Calculated properties

B3LYP-D4/C-PCM gives the fourth transition state in the aqueous cleavage of the Ge-O bond of Ge(OH)2F-OGe(OH)3 (a cluster model of GeO2) by water (3 further explicit waters, in pure water, associative path; at this point: Ge-O breaks) a germanium–oxygen separation along the bond to the leaving group of 2.756 angstrom and a magnitude of the imaginary wavenumber of 49 cm^-1.

B3LYP-D4/C-PCM gives the first intermediate in the aqueous cleavage of the Ge-O bond of Ge(OH)2F-OGe(OH)3 (a cluster model of GeO2) by F⁻ (3 further explicit waters, etchant at 1 mol/L, associative path; at this point: adduct) a germanium–oxygen separation along the bond to the leaving group of 1.788 angstrom.

B3LYP-D4/C-PCM predicts that the first transition state in the aqueous cleavage of the Ge-O bond of Ge(OH)3-OGe(OH)3 (a cluster model of GeO2) by H2SO4 (3 further explicit waters, etchant at 1 mol/L, its parts already together, associative path; at this point: Ge-O forms and H transfer) has a germanium–oxygen separation along the bond to the leaving group of 1.776 angstrom, a magnitude of the imaginary wavenumber of 739 cm^-1, a germanium–oxygen separation along the forming bond of 2.104 angstrom and an angle between the forming bond and the leaving-group bond of 88 degrees.

B3LYP-D4/C-PCM predicts that the second intermediate in the aqueous cleavage of the Ge-O bond of Ge(OH)3-OH by HF (3 further explicit waters, etchant at 1 mol/L, associative path; at this point: adduct) has a germanium–oxygen separation along the bond to the leaving group of 1.800 angstrom, a Ge–F bond distance (new bond) of 1.845 angstrom and an angle between the newly formed bond and the leaving-group bond of 93 degrees.

B3LYP-D4/C-PCM gives the second transition state in the aqueous cleavage of the Ge-O bond of Ge(OGeH3)(OH)2-OGeH3 (a cluster model of GeO2) by water (3 further explicit waters, in pure water, associative path; at this point: 2 H transfers) a germanium–oxygen separation along the bond to the leaving group of 1.858 angstrom and a magnitude of the imaginary wavenumber of 651 cm^-1.

B3LYP-D4/C-PCM gives the second transition state in the aqueous cleavage of the Ge-O bond of Ge(OH)3-OH by HF (3 further explicit waters, etchant at 1 mol/L, associative path; at this point: H transfer) a germanium–oxygen separation along the bond to the leaving group of 1.810 angstrom and a magnitude of the imaginary wavenumber of 501 cm^-1.

B3LYP-D4/C-PCM predicts that the first transition state (TS1) for H2PO4⁻ attack on Ge(OH)3-OGe(OH)3 (a cluster representing GeO2) leading to Ge–O bond rupture in water (3 further explicit waters, etchant at 1 mol/L, associative path; at this point: Ge-O forms) has a germanium–oxygen separation along the bond to the leaving group of 1.783 angstrom, a magnitude of the imaginary wavenumber of 87 cm^-1, a germanium–oxygen separation along the forming bond of 2.360 angstrom and an angle between the forming bond and the leaving-group bond of 87 degrees.

B3LYP-D4/C-PCM predicts that the second reaction intermediate (IM2) in the aqueous-phase Ge–O scission of the GeO2 model cluster Ge(OH)3-OGeH3 by HF (3 further explicit waters, etchant at 1 mol/L, associative path; at this point: adduct) has a germanium–oxygen separation along the bond to the leaving group of 1.941 angstrom, a Ge–F bond distance (new bond) of 1.858 angstrom and an angle between the newly formed bond and the leaving-group bond of 179 degrees.

B3LYP-D4/C-PCM predicts that the second saddle point along the reaction path for Ge–O bond rupture by H2SO4 in water-solvated Ge(OH)3-OGe(OH)3 (cluster model for GeO2) (3 further explicit waters, etchant at 1 mol/L, its parts already together, associative path; at this point: H transfer) has a germanium–oxygen separation along the bond to the leaving group of 1.893 angstrom and a magnitude of the imaginary wavenumber of 476 cm^-1.

B3LYP-D4/C-PCM gives the second transition state in the aqueous cleavage of the Ge-O bond of Ge(OH)3-OH by HF with H3O⁺ (3 further explicit waters, etchant at 1 mol/L, its parts already together, associative path; at this point: H transfer) a germanium–oxygen separation along the bond to the leaving group of 1.826 angstrom and a magnitude of the imaginary wavenumber of 519 cm^-1.

B3LYP-D4/C-PCM gives the third intermediate in the aqueous cleavage of the Ge-O bond of Ge(OH)F2-OGe(OH)3 (a cluster model of GeO2) by F⁻ (3 further explicit waters, etchant at 1 mol/L, associative path; at this point: adduct) a germanium–oxygen separation along the bond to the leaving group of 2.121 angstrom.

B3LYP-D4/C-PCM gives the fourth intermediate in the aqueous cleavage of the Ge-O bond of GeF3-OSiH3 (a cluster model of SiGe's oxide) by HCl (3 further explicit waters, etchant at 1 mol/L, its parts already together, associative path; at this point: adduct) a germanium–oxygen separation along the bond to the leaving group of 2.087 angstrom, a Ge–Cl bond distance (new bond) of 2.243 angstrom and an angle between the newly formed bond and the leaving-group bond of 175 degrees.

B3LYP-D4/C-PCM predicts that the second intermediate in the aqueous cleavage of the Ge-O bond of GeF3-OSiH3 (a cluster model of SiGe's oxide) by HCl (3 further explicit waters, etchant at 1 mol/L, its parts already together, associative path; at this point: adduct) has a germanium–oxygen separation along the bond to the leaving group of 1.884 angstrom, a Ge–Cl bond distance (new bond) of 2.257 angstrom and an angle between the newly formed bond and the leaving-group bond of 96 degrees.

B3LYP-D4/C-PCM gives the first transition state in the aqueous cleavage of the Ge-O bond of Ge(OH)2F-OSiH3 (a cluster model of SiGe's oxide) by HF2⁻ (3 further explicit waters, etchant at 1 mol/L, associative path; at this point: Ge-F forms) a germanium–oxygen separation along the bond to the leaving group of 1.756 angstrom, a magnitude of the imaginary wavenumber of 59 cm^-1, a germanium–fluorine separation along the forming bond of 2.692 angstrom and an angle between the forming bond and the leaving-group bond of 82 degrees.

B3LYP-D4/C-PCM gives the first intermediate in the aqueous cleavage of the Ge-O bond of Ge(OH)2F-OGe(OH)3 (a cluster model of GeO2) by H2O2 (keeping its O-O bond) (3 further explicit waters, etchant at 1 mol/L, associative path; at this point: adduct) a germanium–oxygen separation along the bond to the leaving group of 1.798 angstrom.

B3LYP-D4/C-PCM gives the first transition state in the aqueous cleavage of the Ge-O bond of Ge(OH)3-OSiH3 (a cluster model of SiGe's oxide) by HF (3 further explicit waters, etchant at 1 mol/L, associative path; at this point: Ge-F forms and 2 H transfers) a germanium–oxygen separation along the bond to the leaving group of 1.776 angstrom, a magnitude of the imaginary wavenumber of 145 cm^-1, a germanium–fluorine separation along the forming bond of 2.452 angstrom and an angle between the forming bond and the leaving-group bond of 178 degrees.

B3LYP-D4/C-PCM gives the second intermediate in the aqueous cleavage of the Ge-O bond of GeH(GeH3)2-OH (a cluster model of germanium) by F⁻ (3 further explicit waters, etchant at 1 mol/L, associative path; at this point: adduct) a germanium–oxygen separation along the bond to the leaving group of 2.373 angstrom, a Ge–F bond distance (new bond) of 1.912 angstrom and an angle between the newly formed bond and the leaving-group bond of 176 degrees.

B3LYP-D4/C-PCM predicts that the second transition state in the aqueous cleavage of the Ge-O bond of Ge(OH)F2-OGe(OH)3 (a cluster model of GeO2) by H2O2 (keeping its O-O bond) (3 further explicit waters, etchant at 1 mol/L, associative path; at this point: Ge-O forms) has a germanium–oxygen separation along the bond to the leaving group of 1.791 angstrom, a magnitude of the imaginary wavenumber of 66 cm^-1, a germanium–oxygen separation along the forming bond of 2.651 angstrom and an angle between the forming bond and the leaving-group bond of 73 degrees.

B3LYP-D4/C-PCM gives the first transition state of Ge-O bond breaking in the aqueous etching of GeO2 by HCl (modeled with the GeCl2(OH)-OGeH3 cluster) (3 further explicit waters, etchant at 1 mol/L, its parts already together, associative path; at this point: Ge-Cl forms) a germanium–oxygen separation along the bond to the leaving group of 1.772 angstrom, a magnitude of the imaginary wavenumber of 81 cm^-1, a germanium–chlorine separation along the forming bond of 2.770 angstrom and an angle between the forming bond and the leaving-group bond of 84 degrees.

B3LYP-D4/C-PCM gives the third intermediate in the aqueous cleavage of the Ge-O bond of Ge(OH)3-OGeH3 (a cluster model of GeO2) by water (3 further explicit waters, in pure water, associative path; at this point: adduct) a germanium–oxygen separation along the bond to the leaving group of 2.000 angstrom.

B3LYP-D4/C-PCM gives the third transition state of the Ge-O bond rupture mechanism in the wet etching of GeO2 by aqueous HF2⁻ (cluster model Ge(OH)2F-OGe(OH)3) (3 further explicit waters, etchant at 1 mol/L, associative path; at this point: H transfer) a germanium–oxygen separation along the bond to the leaving group of 1.956 angstrom and a magnitude of the imaginary wavenumber of 481 cm^-1.

B3LYP-D4/C-PCM gives the third transition state of the Ge-O bond rupture mechanism in the wet etching of GeO2 by aqueous HF2⁻ (cluster model Ge(OH)3-OGe(OH)3) (3 further explicit waters, etchant at 1 mol/L, associative path; at this point: Ge-O breaks) a germanium–oxygen separation along the bond to the leaving group of 2.912 angstrom and a magnitude of the imaginary wavenumber of 52 cm^-1.

B3LYP-D4/C-PCM gives the third intermediate in the aqueous cleavage of the Ge-O bond of Ge(OH)F2-OGe(OH)3 (a cluster model of GeO2) by HF (3 further explicit waters, etchant at 1 mol/L, associative path; at this point: adduct) a germanium–oxygen separation along the bond to the leaving group of 2.012 angstrom.

ωB97X-D3(BJ) predicts that the gas-phase conversion of GeH4 to GeH3OCH3 via protonolysis by CH3OH with release of H2 has a new Ge–O bond length in the first product of 1.78 angstrom, a Ge–O Mayer bond order in the first product (new bond) of 0.99, a Hirshfeld charge of Ge in the first product of 0.38 e, a new H-H bond length (product 2) of 0.76 angstrom and a second-product Mayer bond order for the new H-H bond of 1.00.

B3LYP-D4/C-PCM gives the third intermediate in the aqueous cleavage of the Ge-O bond of GeF3-OGe(OH)3 (a cluster model of GeO2) by H2O2 (keeping its O-O bond) (3 further explicit waters, etchant at 1 mol/L, associative path; at this point: adduct) a germanium–oxygen separation along the bond to the leaving group of 1.827 angstrom.

B3LYP-D4/C-PCM gives the third transition state in the aqueous cleavage of the Ge-O bond of Ge(OH)3-OGe(OH)3 (a cluster model of GeO2) by HF2⁻ with NH4⁺ (3 further explicit waters, etchant at 1 mol/L, its parts already together, associative path; at this point: Ge-O breaks) a germanium–oxygen separation along the bond to the leaving group of 2.702 angstrom and a magnitude of the imaginary wavenumber of 80 cm^-1.

B3LYP-D4/C-PCM gives the fourth transition state in the aqueous cleavage of the Ge-O bond of GeF3-OSiH3 (a cluster model of SiGe's oxide) by H2O2 (keeping its O-O bond) (3 further explicit waters, etchant at 1 mol/L, associative path; at this point: Ge-O breaks) a germanium–oxygen separation along the bond to the leaving group of 3.346 angstrom and a magnitude of the imaginary wavenumber of 42 cm^-1.

B3LYP-D4/C-PCM gives the first transition state encountered when HF and H3O⁺ jointly cleave the Ge-O bond of GeCl(OH)2-OGeH3 (a cluster representing GeO2) in aqueous solution (3 further explicit waters, etchant at 1 mol/L, its parts already together, associative path; at this point: Ge-F forms and H transfer) a germanium–oxygen separation along the bond to the leaving group of 1.764 angstrom, a magnitude of the imaginary wavenumber of 160 cm^-1, a germanium–fluorine separation along the forming bond of 2.400 angstrom and an angle between the forming bond and the leaving-group bond of 84 degrees.

B3LYP-D4/C-PCM gives the first intermediate in the aqueous cleavage of the Ge-O bond of Ge(OH)3-OSiH3 (a cluster model of SiGe's oxide) by acetic acid (3 further explicit waters, etchant at 1 mol/L, associative path; at this point: adduct) a germanium–oxygen separation along the bond to the leaving group of 1.792 angstrom.

B3LYP-D4/C-PCM predicts that the second transition state in the aqueous cleavage of the Ge-O bond of GeCl3-OGeH3 (a cluster model of GeO2) by H2O2 (keeping its O-O bond) (3 further explicit waters, etchant at 1 mol/L, associative path; at this point: H transfer) has a germanium–oxygen separation along the bond to the leaving group of 1.781 angstrom and a magnitude of the imaginary wavenumber of 474 cm^-1.

B3LYP-D4/C-PCM predicts that the second intermediate in the aqueous cleavage of the Ge-O bond of Ge(OH)2F-OSiH3 (a cluster model of SiGe's oxide) by HCl (3 further explicit waters, etchant at 1 mol/L, its parts already together, associative path; at this point: adduct) has a germanium–oxygen separation along the bond to the leaving group of 1.999 angstrom, a Ge–Cl bond distance (new bond) of 2.186 angstrom and an angle between the newly formed bond and the leaving-group bond of 90 degrees.

B3LYP-D4/C-PCM predicts that the third transition state in the aqueous cleavage of the Ge-O bond of Ge(OH)3-OGeH3 (a cluster model of GeO2) by H3PO4 (3 further explicit waters, etchant at 1 mol/L, associative path; at this point: Ge-O breaks) has a germanium–oxygen separation along the bond to the leaving group of 2.491 angstrom and a magnitude of the imaginary wavenumber of 79 cm^-1.